Calculated properties

[DFT (r2SCAN)] YPdAs2 (P4/nmm): mean Bader atomic volume of yttrium = 15.1 Å3, mean Bader atomic volume of palladium = 17.2 Å3, mean Bader atomic volume of arsenic = 23.2 Å3
[DFT (r2SCAN)] MgZrAu2 (Fm-3m): mean Bader atomic volume of magnesium = 5.8 Å3, mean Bader atomic volume of zirconium = 14.0 Å3, mean Bader atomic volume of gold = 27.5 Å3
[DFT (r2SCAN)] HfIr3 (Pm-3m): mean Bader atomic volume of hafnium = 10.8 Å3, mean Bader atomic volume of iridium = 16.8 Å3
[DFT (r2SCAN)] Ni2N (dinickel nitride) (P4/mmm): mean Bader atomic volume of nickel = 10.0 Å3, mean Bader atomic volume of nitrogen = 8.1 Å3